Calculated properties

Within LAK on r²SCAN geometries, an O atom (bonded to 1 In, 2 Ga and 1 Zn; 2.54 Å from the defect) at an O vacancy holding two H (charge 0; as two H on metals; the missing O was bonded to 3 In and 1 Zn; nearest metals Zn at 1.9 Å, In at 2.2 Å, In at 2.2 Å, In at 2.3 Å and Ga at 3.1 Å) in a-InGaZnO4 cooled at a rate of 3 × 10¹² K/s (remark: such values missed their lab check; a learned potential made the glass) is found to have a ¹⁷O quadrupole coupling constant (C_Q) of 2.87 MHz.